AlN (P6₃mc), c-type screw dislocation threading along [0001], Burgers vector [0001], line along [0001], core structure: double 6 ring, with bonds between like atoms, dipole array with cores 19 Å apart / HSE06 on r2SCAN geometries (remark: the same calculation in r2SCAN missed its lab check) / dislocation core energy difference from the r2SCAN lowest-energy core reconstruction 0.242 eV/Å
the gas-phase dissociative electron attachment e⁻ + Sc(SH)3 → Sc(SH)2 + SH⁻ / B2GP-PLYP-D3(BJ)//ωB97X-D3(BJ) (remark: not checked against measurements) / thermochemical onset at 0 K 1.84 eV